| compound | theory | valence band step from Ba0.5Pb0.5Zr0.75Ge0.25O3 to BaTi0.75Hf0.25O3 [eV] | calculated Eg(BaHf0.25Ti0.75O3) [eV] | calculated Eg(Ba0.5Pb0.5Zr0.75Ge0.25O3) [eV] |
|---|---|---|---|---|
| BaTi0.75Hf0.25O3/Ba0.5Pb0.5Zr0.75Ge0.25O3 heterostructure on a (001) BaTi0.75Hf0.25O3 substrate | a dielectric-dependent hybrid with spin–orbit coupling | -0.701 | 3.42 | 4.30 |